crystal & space group & system & functional & remark & result & experiment \\
\hline
silver(I) chloride (AgCl) & P6_3/mmc & - & HSE06 & - & calculated smallest valence-to-conduction band gap at the same k-point 2.924 eV & AgCl (phase not stated): smallest direct gap 5.46 eV (4.2 K, exciton peak plus binding energy, optical absorption) \\
Na3H2F & Immm & at 1.5 GPa & HSEsol+SOC & - & calculated smallest valence-to-conduction band gap at the same k-point 6.270 eV & - \\
Ag2Ga2TeS3 & C2 & - & HSE06 & - & calculated smallest valence-to-conduction band gap at the same k-point 1.914 eV & - \\
KCd2InSe4 & I-42m & +3% biaxial strain in the (001) plane & WC & doubtful: it relaxed to a cell whose proportions differ from the given one's by over 8% & calculated smallest valence-to-conduction band gap at the same k-point 0.020 eV & - \\
Al1 As1 P1 Tl1 & R3m & - & LC-ωPBE & - & calculated smallest valence-to-conduction band gap at the same k-point 5.531 eV & - \\
Cu2ZnBr4 & P-42m & at 4.5 GPa & HISS & - & calculated smallest valence-to-conduction band gap at the same k-point 3.548 eV & - \\
Mg1 N2 Zr1 & R-3m & +2% biaxial strain in the (0001) plane & QSGW & - & calculated smallest valence-to-conduction band gap at the same k-point 3.515 eV & - \\
As1 Ca1 Mg1 P1 Sr1 & Cmc2_1 & at 1.5 GPa & HSE06 & - & calculated smallest valence-to-conduction band gap at the same k-point 1.951 eV & - \\
ordered In0.2Al0.8As0.2Sb0.8 & R3m & - & HSE06 & - & calculated smallest valence-to-conduction band gap at the same k-point 0.548 eV & - \\
Cs1 Li2 Rb1 Se4 Ti1 & P2 & - & N12-SX & - & calculated smallest valence-to-conduction band gap at the same k-point 3.028 eV & - \\
Al1 B1 Ga2 P4 & P3m1 & +3% biaxial strain in the (10-10) plane & WC & - & calculated smallest valence-to-conduction band gap at the same k-point 0.413 eV & - \\
tetragonal PTO & - & +0.75% uniaxial strain along [110] & HSE06 & - & calculated smallest valence-to-conduction band gap at the same k-point 3.713 eV & - \\
ordered AlAs0.2Sb0.8 & R3m & at 3 GPa & optB88-vdW & - & calculated smallest valence-to-conduction band gap at the same k-point 0.647 eV & - \\
Mg1 Na2 Sn1 Te4 & I-4 & - & HISS+SOC & doubtful: it relaxed to a cell whose proportions differ from the given one's by over 8% & calculated smallest valence-to-conduction band gap at the same k-point 2.413 eV; hole eff. mass (directional harmonic avg.) 0.471 m_0 & - \\
tetragonal AIS & - & -3% biaxial strain in the (001) plane & AM05 & - & calculated smallest valence-to-conduction band gap at the same k-point 0.448 eV & unstrained AgInS2 (chalcopyrite, I-42d): band gap 1.9 eV (298 K, low-temperature form) \\
F2 O6 P2 Zr1 & P-3m1 & +1% biaxial strain in the (0001) plane & HSE06+D3(BJ) & - & calculated smallest valence-to-conduction band gap at the same k-point 5.971 eV; strain energy 1.634 meV atom⁻¹; average of the two in-plane principal stresses (tension taken as positive) 1.929 GPa & - \\